Calculated properties

Compound	Symmetry	Case	Theory	Remark	Result
SrAs2S4	P1	-	r2SCAN	-	volume 26.4 Å³/atom
16H polytype of CdI2	#186	2D sheet, 2 layers thick	LDA	-	energy of cleavage 0.12 J/m²
Cs7Fe4F15	P21/c	-	HSE06	doubtful	theoretical largest gap near E_F 3.228 eV
Ba2Cu2O3	-	(100)-oriented film, thickness ≈ 13 Å, indices referred to the ordered cell, Sr substituted for the outermost Ba	HISS	-	theoretical E_g^dir 3.803 eV
Ti2Fe2Rh2GaAl	#115	neutral Fe(Ti) center (site 1 of 2), 32 atoms per supercell, pure elements as reference	r2SCAN	doubtful	defect formation enthalpy ΔH_f 1.71 eV
Ca2Cu2AsSb	#187	neutral Vac(Cu) center (next to 3 Sb), 24-atom supercell	optB88-vdW	doubtful: the average over energy may be far from the value at the Fermi level itself, and can even change the other way	density of electronic states g(E) within roughly 0.4 eV on either side of the Fermi level 0.130 states/eV per atom
Mg3CdZn2S6	Cm	Bi substituting for Mg (site 1 of 3), 1 in 9	r2SCAN	-	net spin magnetization integrated over the cell 1 μ_B; highest spin moment of any atom 0.303 μ_B
γ-GaSe	R3m	Cr substituting for Ga (site 1 of 2), 1 in 14	r2SCAN+rVV10	doubtful: the run may have ended in a false, metastable or unconverged electronic or spin state	theoretical energy separation between the highest filled and lowest empty states 0.000 eV
Au6AgIn2	#136	-	vdW-DF-cx	-	density of electronic states g(E) within roughly 0.4 eV on either side of the Fermi level 0.257 states/eV per atom
MnAu4Ag	#123	Mo(Mn) center, on 1 of 4 sublattice sites	AM05	not the ground state; doubtful: it includes the strain energy of another functional's geometry	substitutional energy 1.71 eV
ScAgSe2	#164	(10-10) slab, t_film = 13.4 Å	PBEsol	-	surface formation energy 0.59 J/m²
Ti2TaC2N	P-3m1	(10-10) surface, 8.0 Å film	WC	-	density of electronic states g(E) within roughly 0.2 eV on either side of the Fermi level 0.440 states/eV per atom
Ru3RhPt2	P3m1	-	LDA	doubtful: it includes the strain energy of another functional's geometry	ΔH_f 0.01 eV/atom
Cu2SnBr6	#148	-	r2SCAN+D3(BJ)	-	CBM effective mass 0.23 m_0
Ag5Cu4	#42	-	LDA	doubtful: it includes the strain energy of another functional's geometry	ΔH_f 0.13 eV/atom
Co7Ge	#25	neutral Co(Ge) center, 32-atom host supercell, Ge-rich regime	PBEsol	-	defect formation enthalpy ΔH_f 0.35 eV
ScHfCo2	#123	-	PBEsol	-	polycrystalline P-wave velocity 4.956 km s⁻¹; transverse acoustic velocity v_T in polycrystalline form 2.698 km s⁻¹; Debye temperature from elastic constants 363.2 K
Zr2NiCu3Si4	#115	Pd(Cu) center (site 1 of 3), on 1 of 12 sublattice sites	SOGGA	doubtful: it includes the strain energy of another functional's geometry	substitutional energy -0.54 eV
ScAl2Si	#119	(100) slab, t_film = 3.9 Å	PBEsol	-	surface formation energy 1.38 J/m²
La2Ir3CuP4	#115	neutral B(i) center, 30-atom supercell	r2SCAN	-	density of electronic states g(E) within roughly 0.4 eV on either side of the Fermi level 0.338 states/eV per atom
Fe3Co3Ni	I4mm	-	PBEsol	-	net magnetization 1.80 Bohr magnetons per atom
In3Al2As4Sb	#44	(010) slab, t_film = 6.4 Å	PBEsol+D3	doubtful: it includes the strain energy of another functional's geometry	surface formation energy 0.82 J/m²
CdSnO2	#11	Tl(Sn) center (site 1 of 2), on 1 of 8 sublattice sites	HSE06+D3(BJ)	-	theoretical largest gap near E_F 1.272 eV; theoretical energy separation between the highest filled and lowest empty states 0.000 eV
MgAl2O4	Cmcm	S substituting for O (next to 4 Al), 4.17% S	DD-r2SCANH	-	theoretical largest gap near E_F 8.023 eV; theoretical energy separation between the highest filled and lowest empty states 8.023 eV